First-principles data

At the HSE level, CsBiSe2 [R3m, no. 160] shows a formation energy of -0.81 eV/atom.
According to MACE-MPA-0 (machine-learned potential), Sr2LuBiO6 [C2/m] has a lowest optical phonon at the zone centre (negative if imaginary) of 67.33 cm⁻¹.
At the r²SCAN0 level, SrRuTeO6 [P312, no. 149] shows a magnetic moment of 0.22 μB/atom.
At the MACE-MPA-0 (machine-learned potential) level, Sn3Pb2Si3 [P3m1, no. 156] shows a formation energy of 0.26 eV/atom.
At the rVV10 level, C4H6I2N2Zn [Cmcm, no. 63] (under 2 GPa) (remark: without LO-TO splitting) shows a highest zone-center phonon of 3092 cm-1.
According to vdW-DF-cx, PtPd3Ni4 [I4/mmm, no. 139] has a magnetic moment of 0.53 μB/atom.
At the HSE level, Sr4Ru2CoNiSi4 [P1, no. 1] (remark: doubtful: it includes the strain energy of another functional's geometry) shows a formation energy of -0.53 eV/atom.
According to vdW-DF-C09, TaMnNi5Rh [Pmmm, no. 47] (uniaxial [010] strain of -0.8%) has a calculated band gap of 0.00 eV.
According to r²SCAN+D3(BJ)-ATM, Sb4Te2S [R-3m, no. 166] has a formation energy of -0.14 eV/atom.
At the r²SCAN level, IrNi7 [Fm-3m, no. 225] (uniaxial [001] strain of +3%) shows a density of states within about 0.2 eV of the Fermi level of 1.254 states/eV per atom, a spin polarisation near the Fermi level of -69.58 % and a largest spin moment on one atom of 0.885 μB.
At the GGA-PBEsol level, SrNbNO2 [Ima2, no. 46] (under 15 GPa) shows a volume of 12.2 Å³/atom.
At the r²SCAN+rVV10 level, MoRu2 [C2/m, no. 12] (uniaxial [100] strain of +1%) shows a calculated band gap of 0.00 eV.
According to GGA-PBEsol, LaGaN2 [P3121, no. 152] (uniaxial [0001] strain of -2.4%) has a hole mass (harmonic mean over directions) of 1.397 m_e, an energy relative to the unstrained cell of 4.647 meV/atom and a uniaxial stress, positive in tension of -4.133 GPa.
According to B1WC, Mg2Cd2S3Se [Cmm2] has a calculated smallest direct gap of 2.834 eV.
At the PBEsol+U level, Li2MnCl4 [I-4, no. 82] (parallel spin alignment) shows a magnetic moment of 0.71 μB/atom.
At the PET-OMAD-S (machine-learned potential) level, BaMgAgGa [R3m] shows a shear modulus (Hill average) of 14.12 GPa, a Young's modulus (Hill average) of 37.11 GPa, an elastic constant C11 of 73.74 GPa, an elastic constant C12 of 28.40 GPa, an elastic constant C13 of 16.36 GPa and an elastic constant C33 of 44.23 GPa.